Calculated properties

r2SCAN+SOC run on Pt5TlP (P4/mmm, no. 123), structure optimized with r2SCAN finished: ρλ along the a axis at constant λ = 34.0 ×10⁻¹⁶ Ω m², ρ₀λ product along c (constant mean free path approximation) = 21.6 ×10⁻¹⁶ Ω m², resistivity scaling figure of merit ρλ (constant-λ approximation, from orientation-averaged σ) = 28.5 ×10⁻¹⁶ Ω m²
r2SCAN+SOC run on LaIrIn2 (Cmcm, no. 63), r2SCAN-optimized geometry with lattice parameters a < c < b finished: ρλ along the a axis at constant λ = 20.4 ×10⁻¹⁶ Ω m², ρ₀λ product along b (constant mean free path approximation) = 22.5 ×10⁻¹⁶ Ω m², ρ₀λ product along c (constant mean free path approximation) = 18.0 ×10⁻¹⁶ Ω m², resistivity scaling figure of merit ρλ (constant-λ approximation, from orientation-averaged σ) = 20.1 ×10⁻¹⁶ Ω m²
r2SCAN+SOC run on Pt5ZnAs (P4/mmm), r2SCAN structure finished: ρλ along the a axis at constant λ = 16.3 ×10⁻¹⁶ Ω m², ρ₀λ product along c (constant mean free path approximation) = 17.9 ×10⁻¹⁶ Ω m², resistivity scaling figure of merit ρλ (constant-λ approximation, from orientation-averaged σ) = 16.8 ×10⁻¹⁶ Ω m²
DFT (r2SCAN) run on SrNi12B6 (R-3m, no. 166), structure optimized with r2SCAN finished: ρλ along the a axis at constant λ = 14.3 ×10⁻¹⁶ Ω m², ρ₀λ product along c (constant mean free path approximation) = 14.1 ×10⁻¹⁶ Ω m², resistivity scaling figure of merit ρλ (constant-λ approximation, from orientation-averaged σ) = 14.2 ×10⁻¹⁶ Ω m²
LAK run on LiPdAl2 (Fm-3m), r2SCAN structure finished: ρλ at constant λ = 10.8 ×10⁻¹⁶ Ω m²
DFT (PBEsol) run on CaHgPb (P6_3/mmc, no. 194), structure optimized with r2SCAN finished: ρλ along the a axis at constant λ = 17.6 ×10⁻¹⁶ Ω m², ρ₀λ product along c (constant mean free path approximation) = 22.9 ×10⁻¹⁶ Ω m², resistivity scaling figure of merit ρλ (constant-λ approximation, from orientation-averaged σ) = 19.1 ×10⁻¹⁶ Ω m²
r2SCAN+SOC run on Ni2Ga3 (P-3m1, no. 164) (remark: not checked against measurements) finished: ρλ along the a axis at constant λ = 11.7 ×10⁻¹⁶ Ω m², ρ₀λ product along c (constant mean free path approximation) = 18.6 ×10⁻¹⁶ Ω m², direction-averaged ρ₀λ product (constant mean free path approximation) = 13.3 ×10⁻¹⁶ Ω m²
RPBE run on B2 LuPd (remark: not checked against measurements) finished: ρλ at constant λ = 8.70 ×10⁻¹⁶ Ω m²